Simulation summary

ZrHfO4 (#11) was studied in DFT-PBEsol, where its average volume per atom equals 11.5 A^3/atom.

Within DFT-PBEsol, TiPdZn2 (#123) is found to have an average volume per atom of 14.4 A^3/atom.